{"compound": "I–Si bond scission of SiI* to I* + Si* over Mo(110)", "method": "harmonic transition-state theory on optB88-vdW//rev-vdW-DF2", "remark": "the same calculation in rev-vdW-DF2 missed its lab check on barriers; the saddle is mainly another motion than the bond's breaking", "log10 of the forward rate constant in s⁻¹ at 200 °C": 10.8, "log10 of the forward rate constant in s⁻¹ at 300 °C": 11.0, "log10 of the forward rate constant in s⁻¹ at 400 °C": 11.2, "log10 of the reverse reaction rate per site in s⁻¹ at unit coverages and 300 °C": 0.1}
{"compound": "the reaction CH2CHCC* → CHCHCC* + H* on Ru(10-15)", "method": "harmonic transition-state theory on optB88-vdW//rev-vdW-DF2", "remark": "the same calculation in rev-vdW-DF2 missed its lab check on barriers", "log10 of the forward rate constant in s⁻¹ at 200 °C": 7.0, "log10 of the forward rate constant in s⁻¹ at 300 °C": 8.1, "log10 of the forward rate constant in s⁻¹ at 400 °C": 8.8, "log10 of the reverse reaction rate per site in s⁻¹ at unit coverages and 300 °C": 7.6}